Computed values

DFT-r2SCAN predicts that a neutral O vacancy (site 2 of 6) in CaMn2Si4O12 in C2 (38-atom cell, from the pure elements) has a formation enthalpy of 6.09 eV.
MACE-MPA-0 (machine-learned potential) predicts that Ba4BiAs in Cmcm has a heat of formation of -0.78 eV atom⁻¹.